HSE06 + SOC gives holes in ordered In0.125Ga0.875Sb in F-43m a maximum S²σ/τ at 300 K of 4.2 ×10¹⁰ W/(m K² s), a maximum S²σ/τ at 600 K of 14 ×10¹⁰ W/(m K² s) and a maximum S²σ/τ at 900 K of 28 ×10¹⁰ W/(m K² s).
HSE06 + SOC gives holes in BaGaH5 in P21 a maximum S²σ/τ at 300 K of 3.7 ×10¹⁰ W/(m K² s), a maximum S²σ/τ at 600 K of 9.1 ×10¹⁰ W/(m K² s) and a maximum S²σ/τ at 900 K of 14 ×10¹⁰ W/(m K² s).
r2SCAN + SOC predicts that holes in cubic PZO has a maximum S²σ/τ at 300 K of 47 ×10¹⁰ W/(m K² s), a maximum S²σ/τ at 600 K of 85 ×10¹⁰ W/(m K² s) and a maximum S²σ/τ at 900 K of 110 ×10¹⁰ W/(m K² s).
r2SCAN + SOC gives holes in Ba2LaSbO6 in C2/m (remark: The holes are so heavy that they may hop rather than move in bands, which the calculation assumes) a maximum S²σ/τ at 300 K of 23 ×10¹⁰ W/(m K² s), a maximum S²σ/τ at 600 K of 27 ×10¹⁰ W/(m K² s) and a maximum S²σ/τ at 900 K of 31 ×10¹⁰ W/(m K² s).
r2SCAN + SOC predicts that n-type carriers in ordered Mg0.5Cd0.5Te in R3m has a maximum S²σ/τ at 300 K of 1.5 ×10¹⁰ W/(m K² s), a maximum S²σ/τ at 600 K of 4.1 ×10¹⁰ W/(m K² s) and a maximum S²σ/τ at 900 K of 7.6 ×10¹⁰ W/(m K² s).
HSE06 + SOC gives holes in Li6WN4 in P42/nmc a maximum S²σ/τ at 300 K of 11 ×10¹⁰ W/(m K² s), a maximum S²σ/τ at 600 K of 30 ×10¹⁰ W/(m K² s) and a maximum S²σ/τ at 900 K of 42 ×10¹⁰ W/(m K² s).
r2SCAN + SOC predicts that holes in Ba3SrNb2O9 in P63/mmc has a maximum S²σ/τ at 300 K of 6.3 ×10¹⁰ W/(m K² s), a maximum S²σ/τ at 600 K of 12 ×10¹⁰ W/(m K² s) and a maximum S²σ/τ at 900 K of 17 ×10¹⁰ W/(m K² s).
HSE06 + SOC predicts that n-type carriers in ZnGaAlSe4 in I-4 has a largest ratio of power factor to scattering time at 300 K with a thermopower of at least 100 μV/K in magnitude of 1.8 ×10¹⁰ W/(m K² s) and a largest ratio of power factor to scattering time at 600 K with a thermopower of at least 100 μV/K in magnitude of 4.8 ×10¹⁰ W/(m K² s).
HSE06 + SOC gives electrons in Y2C3 in I-43d a maximum S²σ/τ at 300 K of 4.4 ×10¹⁰ W/(m K² s), a maximum S²σ/τ at 600 K of 10 ×10¹⁰ W/(m K² s) and a maximum S²σ/τ at 900 K of 13 ×10¹⁰ W/(m K² s).
HSE06 + SOC gives holes in AgBiF4 in P4/mmm (remark: The holes are so heavy that they may hop rather than move in bands, which the calculation assumes) a maximum S²σ/τ at 300 K of 8.0 ×10¹⁰ W/(m K² s), a maximum S²σ/τ at 600 K of 8.8 ×10¹⁰ W/(m K² s) and a maximum S²σ/τ at 900 K of 8.5 ×10¹⁰ W/(m K² s).
r2SCAN + SOC gives n-type carriers in CdZnGe2P4 in I-4 a maximum S²σ/τ at 300 K of 16 ×10¹⁰ W/(m K² s), a maximum S²σ/τ at 600 K of 51 ×10¹⁰ W/(m K² s) and a maximum S²σ/τ at 900 K of 84 ×10¹⁰ W/(m K² s).
HSE06 + SOC predicts that holes in yttrium fluoroselenide in P21/m has a maximum S²σ/τ at 300 K of 4.0 ×10¹⁰ W/(m K² s), a maximum S²σ/τ at 600 K of 8.2 ×10¹⁰ W/(m K² s) and a maximum S²σ/τ at 900 K of 12 ×10¹⁰ W/(m K² s).